Computed values

We ran PBEsol on r2SCAN+rVV10 geometries on a BaTiO₃-based perovskite alloy with 1 Y on the Ba sublattice and 1 Al on the Ti sublattice per 8 formula units (one quasi-random cell, stress-free, space group Cm, pseudocubic axes a ≤ b ≤ c) (remark: not checked against measurements) and found that its mean Born effective charge of O along a is -3.05 e, its mean Born effective charge of O along b is -3.05 e and its mean Born effective charge of O along c is -2.86 e.
When the band of the Si-O stretch of OH bonded to Si (mixed with the motion of the slab's own bonds; 2 modes per cell) at the reacting site after the step O-H* + BCl3 → O-BCl2* + HCl on α-cristobalite SiO₂(101) slab bearing 4.9 single silanols (≡Si-OH) per square nanometer of surface (1.6 nm² cell) is calculated with r2SCAN+rVV10 (remark: such values missed their lab check in r2SCAN+rVV10; the product may have lower forms), the harmonic wavenumber of the band's lowest mode is 962 cm-1, the harmonic wavenumber of the band's highest mode is 974 cm-1, the harmonic wavenumber (as seen by a field normal to the surface) is 966 cm-1 and the harmonic wavenumber (as seen by a field parallel to the surface) is 972 cm-1.